Computed values

Eu3Bi2 (R-3c) / MACE-MPA-0 (machine-learned potential) (remark: doubtful: it relaxed to a cell whose proportions differ from the given one's by over 8%; without LO-TO splitting) / highest zone-center phonon frequency: 114 cm⁻¹